DFT results

crystal, space group, functional, computed minimum direct energy gap [eV]
C15H13Cl3EuN3O, "P-1, triclinic", HSE, 1.78